Computed values

bare Cu(111), ordered monolayer of the amine C10H6F17N (R-NH2 → RNH2*, R = 1H,1H,2H,2H-perfluorodecyl), 3.64 molecules per nm², 2 per cell by rev-vdW-DF2 (remark: not checked against measurements) → reaction energy per molecule (from the uncoated surface and the gas, negative if favourable) -1.27 eV, reaction energy per area (from the uncoated surface and the gas, negative if favourable) -4.6 eV/nm², work function of the uncoated surface 5.05 eV